First-principles data

compound & symmetry & system & theory & remark & generalised configuration coordinate offset ΔQ between the +1 and 0 charge states [amu^½ Å] & largest single-atom relaxation between charge states +1 and 0 [Å] \\
\hline
monoclinic hafnia & P2$_1$/c & yttrium on the hafnium site (Y$_{\mathrm{Hf}}$), total spin moment of 2 μB in the +1 charge state and 1 μB in the 0 charge state & HSE06 & the same atoms are lower as another defect & 4.17 & 0.33 \\